When LiMn3S4F2 [P-3m1] is calculated with rVV10, the bulk elastic modulus is 47 GPa.

We ran LDA+SOC on Sr2PtH4 [I4/mmm] and found that its bulk elastic modulus is 53 GPa.

We ran DFT-PBEsol on NaCd2InSeS3 [Cm] and found that its bulk elastic modulus is 46 GPa.

When CaMoO4 (powellite, I41/a) is measured, the bulk modulus is 81 GPa (single crystal, 298 K, adiabatic). When CaMoO4 [Cmcm] is calculated with DFT-PBEsol, the bulk elastic modulus is 54 GPa.

We ran DFT-PBEsol on Na2SrPbI6 [R3] and found that its bulk elastic modulus is 16 GPa.

We ran BEEF-vdW on Zn4SSe2Te [Amm2] and found that its bulk elastic modulus is 52 GPa.

When Fr2RbK3H6 [Cm] is calculated with PET-MAD-S 1.6 (machine-learned potential), the bulk elastic modulus is 14 GPa.

When Ba2NaAuO4 [P4/mmm] is calculated with DFT-HSE06, the bulk elastic modulus is 83 GPa.

When BaTiN2 [P4/nmm] is calculated with PET-OMAD-S (machine-learned potential), the bulk elastic modulus is 107 GPa.

We ran DFT-PBEsol on Hg3Zn4Te7 [I-4m2] and found that its bulk elastic modulus is 46 GPa.

When Sc2RuCo [Fm-3m] is calculated with DFT-PBEsol, the bulk elastic modulus is 145 GPa.

When Li2Cd2PBi [R3m] is calculated with DFT-PBEsol, the bulk elastic modulus is 46 GPa.